Within r²SCAN, the hcp Ru(0001) / Os2Al3-type Os2Al3(110) junction (stack order bottom → top, 15:3 coincidence-lattice match, strained by at most 1.3%, twist angle 26° between consecutive crystals' close-packed rows) (remark: an idealized interface) is found to have a net Bader charge per area of the lower Ru of -3.3 e/nm² and a net Bader charge per area of the upper Os2Al3 of 3.3 e/nm².

Within r²SCAN, the hcp Ru(0001) / melt-quenched RuO2 (thickness ≈ 7 Å) / hcp Ru(0001) trilayer (lowest-E of 3 small models, layers in order from the bottom up, parallel close-packed rows) (remark: a learned potential made the glass; the film has reacted with the leads) is found to have a net Bader charge per area of the lower Ru of 6.3 e/nm², a net Bader charge per area of the RuO2 of -12.0 e/nm² and a net Bader charge per area of the upper Ru of 5.7 e/nm².

Within r²SCAN, the hcp Ru(0001) / R-3m CaSi2(11-20) junction (stack order bottom → top, 32:3 coincidence-lattice match, strained by at most 1.1%, twist angle 16° between consecutive crystals' close-packed rows) (remark: an idealized interface; a lower structure may exist) is found to have a net Bader charge per area of the lower Ru of -4.1 e/nm² and a net Bader charge per area of the upper CaSi2 of 4.1 e/nm².

Within r²SCAN, the hcp Ru(0001) / about 4 Å of melt-quenched TiO / hcp Ru(0001) junction (the lowest in energy of 3 small samples, listed from the bottom up, close-packed rows parallel) (remark: a learned potential made the glass) is found to have a net Bader charge per area of the lower Ru of -5.1 e/nm², a net Bader charge per area of the TiO of 9.4 e/nm² and a net Bader charge per area of the upper Ru of -4.3 e/nm².

Within r²SCAN, the Ru(0001)/PtSi(010) junction between hcp Ru and MnP-type PtSi (stack order bottom → top, 16:3 coincidence-lattice match, strained by at most 2.5%, twist angle 8° between consecutive crystals' close-packed rows) (remark: an idealized interface; a lower structure may exist) is found to have a net Bader charge per area of the lower Ru of -0.8 e/nm² and a net Bader charge per area of the upper PtSi of 0.8 e/nm².

Within r²SCAN, the hcp Ru(0001) / 3 atomic planes of N-terminated rock-salt TiN(111) / hcp Ru(0001) junction (listed from the bottom up, matched at 9:7:9 surface cells, strained by up to 1.6%, each crystal's close-packed rows turned from the last one's by 19° then 19°) (remark: an idealized interface) is found to have a net Bader charge per area of the lower Ru of 4.8 e/nm², a net Bader charge per area of the TiN of -10.3 e/nm² and a net Bader charge per area of the upper Ru of 5.5 e/nm².

Within r²SCAN, the hcp Ru(0001) / D022 Al3Nb(112) junction (stack order bottom → top, 13:3 coincidence-lattice match, strained by at most 2%, twist angle 21° between consecutive crystals' close-packed rows) (remark: an idealized interface) is found to have a net Bader charge per area of the lower Ru of -8.2 e/nm² and a net Bader charge per area of the upper Al3Nb of 8.2 e/nm².

Within r²SCAN, the Ru/Rh interphase boundary with (0001)_hcp and (111)_fcc contact planes (the lowest in energy of 3 small samples, listed from the bottom up, strained by up to 0.3%, close-packed rows parallel, with about 50% of the atoms exchanged at random between the two interfacial planes) (remark: the mixing is imposed, and needn't be stable) is found to have a net Bader charge per area of the lower Ru of 2.5 e/nm² and a net Bader charge per area of the upper Rh of -2.5 e/nm².